Computed values

formula & space group & case & functional & result \\
\hline
LiAuS2 & C2/m & (010) surface, 12.4-Å-thick slab & PET-OMat-S (machine-learned potential) & surface formation energy 0.88 J/m2 \\
ordered MgGe0.5Si0.5N2 & Pmn21 & - & r2SCAN meta-GGA & cell length a 6.137 angstrom; b lattice parameter 5.701 angstrom; c-axis length 5.083 angstrom \\